Simulation summary

According to r2SCAN, monoclinic BaV3O8 (P2_1/m, monoclinic) has a computed max. energy gap near EF of 1.483 eV and a computed E_gap (HOMO-LUMO) of 0.985 eV. According to GW (G0W0@r²SCAN), a Sb-on-Bi substitution in rhombohedral LiSc2BiO6 (R3, rhombohedral) (25% Sb) has a computed max. energy gap near EF of 4.305 eV and a computed E_gap (HOMO-LUMO) of 4.305 eV. According to PBEsol, a Mg-on-Cd substitution in cubic perovskite CsCdF3 (1 in 7) has a computed max. energy gap near EF of 3.472 eV and a computed E_gap (HOMO-LUMO) of 3.472 eV. At the M06-2X level, trigonal In3Ga5Se4S4 (P3m1, trigonal) shows a computed max. energy gap near EF of 4.096 eV and a computed E_gap (HOMO-LUMO) of 4.096 eV. In experiments on LaGaO3 (orthorhombic perovskite, Pnma), the band gap is 4.4 eV. According to DD-RSH-CAM, rhombohedral LaGaO3 has a computed max. energy gap near EF of 6.750 eV and a computed E_gap (HOMO-LUMO) of 6.750 eV. At the Hartree-Fock level, a neutral Te-on-Se antisite in K2PbSeTe (P21/m) (40-atom cell) shows a computed max. energy gap near EF of 6.189 eV and a computed E_gap (HOMO-LUMO) of 6.189 eV. At the WC level, a neutral O vacancy in rhombohedral La3SeO3 (R-3, rhombohedral) (28-atom cell) shows a computed max. energy gap near EF of 1.913 eV and a computed E_gap (HOMO-LUMO) of 0.036 eV.